Computed values

In-site-doped InN (P63mc, [Ge]/([Ge]+[In]) = 6.25%, N_Ge = 2.0×10²¹ cm⁻³) (periodic array of neutral dopants, at the undoped r2SCAN lattice, no spin-orbit coupling) was studied in TASK on r²SCAN geometries (remark: the same calculation in HSE06 missed its lab check), where its calculated host band gap change from the same number of free electrons alone (jellium countercharge, no dopant atoms) equals -0.103 eV, its increase in the absorption threshold energy on adding the same number of electrons to the undoped host in jellium equals 2.265 eV, its optical effective mass for the same electron doping modelled by a uniform neutralising background instead of dopants equals 0.525 m₀ and its unscreened plasma energy ħω_p of the undoped host at the same electron density in jellium equals 2.29 eV. BP (F-43m) with Sn on 1.56% of the B sites (6.7×10²⁰ cm⁻³) (periodic array of neutral dopants, at the undoped r2SCAN lattice, no spin-orbit coupling) was studied in LAK on r²SCAN geometries (remark: the same calculation in HSE06 missed its lab check), where its calculated host band gap change from the same number of free electrons alone (jellium countercharge, no dopant atoms) equals -0.005 eV, its optical effective mass for the same electron doping modelled by a uniform neutralising background instead of dopants equals 0.378 m₀ and its unscreened plasma energy ħω_p of the undoped host at the same electron density in jellium equals 1.56 eV. MgZnO2(Pmc21):Ga_Zn 12.5%, 2.6×10²¹ cm⁻³ (ordered alloy, periodic array of neutral dopants, at the undoped r2SCAN lattice, no spin-orbit coupling) was studied in LAK on r²SCAN geometries (remark: the same calculation in HSE06 missed its lab check), where its calculated host band gap change from the same number of free electrons alone (jellium countercharge, no dopant atoms) equals -0.029 eV, its increase in the absorption threshold energy on adding the same number of electrons to the undoped host in jellium equals 1.556 eV, its optical effective mass for the same electron doping modelled by a uniform neutralising background instead of dopants equals 0.595 m₀ and its unscreened plasma energy ħω_p of the undoped host at the same electron density in jellium equals 2.48 eV. wurtzite CdS (P6₃mc) containing 1.2×10²¹ cm⁻³ of Cl on the S site (6.25% substitution) (periodic array of neutral dopants, at the undoped r2SCAN+rVV10 lattice, no spin-orbit coupling) was studied in r2SCAN (remark: the same calculation in HSE06 missed its lab check), where its calculated host band gap change from the same number of free electrons alone (jellium countercharge, no dopant atoms) equals -0.037 eV, its increase in the absorption threshold energy on adding the same number of electrons to the undoped host in jellium equals 1.548 eV, its optical effective mass for the same electron doping modelled by a uniform neutralising background instead of dopants equals 0.507 m₀ and its unscreened plasma energy ħω_p of the undoped host at the same electron density in jellium equals 1.84 eV.